Relaxed structures from a DFT study of a free-standing (011) film of 16 cation layers cut from polar orthorhombic (Pca21) Hf0.5Zr0.5O2; polar axis c, Hf and Zr in alternate planes, bare

They can include metastable forms, forms that only their symmetry keeps from distorting, and reference structures, such as a clean host or a free molecule. Many lattices were held, and may come from another functional. Learned potentials proposed many of the starting structures, and made any amorphous part.

A film (16 Hf, 64 O and 16 Zr atoms), relaxed in r2SCAN+rVV10:
96
Lattice="5.2481 0 0 0.0182 7.1418 0 0 0 41.7" pbc="T T F"
O 3.677 7.016 6.988
O 1.158 7.059 7.056
O 1.49 3.495 7.209
Zr 2.317 5.401 7.328
O 4.035 2.818 7.427
Hf 2.439 1.59 7.522
Zr 4.958 7.003 8.678
O 3.712 5.159 8.766
Hf 5.244 3.521 8.862
O 1.102 5.388 8.957
O 0.862 1.615 9.05
O 3.311 1.029 9.218
O 4.027 3.311 10.54
O 1.374 3.587 10.695
Hf 2.744 5.235 10.73
O 4.49 6.435 10.793
Zr 2.41 1.789 10.911
O 1.804 6.93 11.216
O 3.734 1.535 12.417
Zr 5.041 3.435 12.497
O 1.088 1.792 12.563
O 3.276 4.66 12.584
Hf 0.097 7.075 12.572
O 0.698 5.135 12.988
O 4.041 6.87 14.172
O 1.393 0.006 14.331
Hf 2.73 1.616 14.333
O 4.434 2.917 14.411
Zr 2.437 5.305 14.411
O 1.786 3.327 14.77
O 3.75 5.078 15.992
O 1.138 5.344 16.144
Zr 5.063 6.975 16.112
O 3.289 1.09 16.196
Hf 0.1 3.52 16.196
O 0.693 1.562 16.557
O 4.029 3.292 17.771
O 1.395 3.567 17.929
Hf 2.734 5.175 17.892
Zr 2.417 1.718 18.003
O 4.44 6.458 18.006
O 1.779 6.884 18.348
O 3.724 1.488 19.586
O 1.109 1.759 19.734
Zr 5.032 3.393 19.716
O 3.275 4.651 19.778
Hf 0.095 7.077 19.793
O 0.679 5.12 20.16
O 4.023 6.85 21.365
Hf 2.707 1.588 21.49
O 1.39 7.122 21.52
O 4.407 2.874 21.603
Zr 2.412 5.271 21.587
O 1.749 3.297 21.937
O 3.72 5.043 23.175
O 1.106 5.316 23.327
Zr 5.028 6.951 23.304
O 3.248 1.062 23.374
Hf 0.073 3.493 23.387
O 0.655 1.534 23.751
O 3.998 3.263 24.957
O 1.363 3.54 25.117
Hf 2.704 5.141 25.076
Zr 2.391 1.684 25.195
O 4.401 6.431 25.192
O 1.744 6.847 25.534
O 3.685 1.459 26.78
O 1.07 1.728 26.907
Zr 5.006 3.359 26.89
O 3.248 4.622 26.966
Hf 0.069 7.052 26.963
O 0.645 5.088 27.364
O 3.996 6.836 28.543
Hf 2.702 1.546 28.745
O 1.356 7.102 28.708
O 4.414 2.806 28.788
Zr 2.404 5.255 28.78
O 1.757 3.274 29.127
O 3.747 5.007 30.328
Zr 5.033 6.952 30.432
Hf 0.101 3.457 30.525
O 1.124 5.298 30.524
O 3.246 0.999 30.616
O 0.681 1.502 30.971
O 3.977 3.195 32.038
Hf 2.742 5.062 32.277
O 4.445 6.348 32.344
O 1.277 3.553 32.358
Zr 2.457 1.692 32.596
O 1.802 6.82 32.778
Zr 5.027 3.419 33.928
O 3.887 1.378 33.993
O 3.23 4.348 34.042
Hf 0.154 7.014 33.957
O 1.097 1.719 34.199
O 0.392 5.199 34.712

A film (16 Hf, 64 O and 16 Zr atoms), relaxed in r2SCAN+rVV10:
96
Lattice="5.2481 0 0 0.0182 7.1418 0 0 0 41.7" pbc="T T F"
O 1.243 1.531 7.043
O 3.693 1.521 6.978
O 3.685 5.145 6.985
O 1.248 5.137 7.056
Zr 2.543 3.322 7.369
Hf 2.552 6.915 7.392
Hf 5.104 1.539 8.517
Zr 5.103 5.126 8.514
O 3.984 3.317 8.768
O 3.967 6.923 8.819
O 1.258 3.312 8.93
O 1.247 6.922 8.931
O 0.176 1.569 10.656
O 0.213 5.096 10.664
O 2.702 1.563 10.809
O 2.747 5.097 10.781
Hf 1.676 3.342 11.009
Zr 1.712 6.894 11.006
Zr 4.189 1.553 12.303
Hf 4.22 5.105 12.299
O 3.134 3.35 12.54
O 3.188 6.885 12.507
O 0.424 3.347 12.605
O 0.463 6.883 12.612
O 4.723 1.527 14.373
O 4.698 5.133 14.366
O 2.024 1.522 14.454
O 1.988 5.133 14.489
Zr 0.988 3.32 14.657
Hf 0.968 6.911 14.663
Hf 3.492 1.531 16.008
Zr 3.473 5.122 16.013
O 2.469 3.31 16.185
O 2.427 6.92 16.225
O 5.009 3.31 16.292
O 4.98 6.916 16.284
O 4.015 1.561 18.053
O 1.371 5.091 18.125
O 4.064 5.097 18.059
O 1.312 1.562 18.165
Hf 0.292 3.34 18.331
Zr 0.333 6.89 18.323
Zr 2.796 1.551 19.701
Hf 2.837 5.1 19.694
O 1.756 3.349 19.902
O 1.817 6.879 19.86
O 4.312 3.345 19.962
O 4.362 6.88 19.968
O 3.405 1.525 21.738
O 3.374 5.132 21.731
O 0.714 1.52 21.798
O 0.671 5.133 21.84
Zr 4.921 3.319 21.999
Hf 4.899 6.911 22.006
Hf 2.177 1.53 23.369
Zr 2.155 5.122 23.376
O 1.158 3.308 23.534
O 3.702 3.31 23.648
O 1.117 6.921 23.575
O 3.672 6.915 23.641
O 2.708 1.562 25.409
O 2.755 5.097 25.417
O 5.248 1.561 25.515
O 0.059 5.093 25.475
Hf 4.225 3.34 25.692
Zr 4.262 6.891 25.687
Zr 1.481 1.551 27.043
Hf 1.519 5.102 27.037
O 0.445 3.349 27.246
O 0.498 6.88 27.211
O 2.993 3.345 27.328
O 3.036 6.882 27.335
O 2.043 1.527 29.096
O 2.023 5.133 29.088
O 4.582 1.524 29.161
O 4.546 5.131 29.194
Zr 3.527 3.32 29.398
Hf 3.514 6.911 29.402
Hf 0.792 1.532 30.692
Zr 0.774 5.122 30.694
O 5.014 3.311 30.892
O 4.987 6.919 30.92
O 2.292 3.305 31.044
O 2.273 6.92 31.036
O 1.212 1.563 32.771
O 1.24 5.095 32.77
O 3.734 1.559 32.932
O 3.768 5.094 32.882
Hf 2.614 3.337 33.183
Zr 2.633 6.892 33.186
Zr 5.175 1.553 34.332
Hf 5.184 5.102 34.308
O 1.242 6.88 34.645
O 1.228 3.345 34.658
O 4.026 3.354 34.722
O 4.052 6.873 34.716
